At the HSE06 hybrid DFT level, Mg2TiAl [P4/mmm] shows a compression modulus of 74 GPa.